First-principles data

Compound & Space group & Case & Theory & Remark & Result \\
\hline
Y3Sb2Se & Immm & (010) surface & DFT-r2SCAN & on (010), next to Y & energy of NH3's fragments side by side in r2SCAN 0.23 eV \\
orthorhombic NbWS$_4$ & Pmmn, No. 59 & - & r2SCAN+D4 & - & bulk modulus 54 GPa \\
rhombohedral ScSb$_3$Te$_6$ & R-3m, No. 166 & silicon dopant on an antimony site & the study of a defect in HSE06 (with r2SCAN+rVV10's lattice and size correction) & - & defect's donor level by HSE06, below the conduction-band bottom 0.80 eV; defect's acceptor level by HSE06, above the valence-band top 0.29 eV; defect's deepest level by HSE06, from the nearer band edge 0.29 eV \\
monoclinic Sr$_2$FeTaO$_6$ & P2$_1$/c, No. 14 & element: Fe & PBEsol+U+V (U and V by linear response) & - & largest moment of an atom by PBEsol+U+V 3.95 μB \\
tetragonal Co$_4$Zn & I4/m, No. 87 & - & DFT-r2SCAN & - & net moment 1.4 μB/atom \\
rhombohedral Bi$_2$GeS$_4$ & R-3m, No. 166 & - & vdW-DF3-opt2 & - & energy of formation -0.4 eV/atom \\
AgMg3Al4(HPO4)4(PO4)4·8H2O & P1 & (100) surface & DFT-r2SCAN & may be polar & surface energy 0.6 J/m2 \\
In7V8WO32 & C2/m & - & HSEsol & the magnetic order is undecided & largest atomic moment 1.00 μB; magnetisation 0.06 T \\